Calculated properties

Q: What does HSE give for the (100) surface of CuIrS2 (space group C2/m) (17.5 Å film)?
A: The E_vac − E_VBM is 4.4 eV.

Q: What does MS-PBEl give for hexagonal Nb2V3Rh (space group P6_3/mmc)?
A: The N(E) within ~0.4 eV of EF is 1.020 states/eV per atom.